First-principles data

| compound | space group | method | atomic volume [Å3/atom] |
|---|---|---|---|
| VW | P4/nmm | r²SCAN | 14.5 |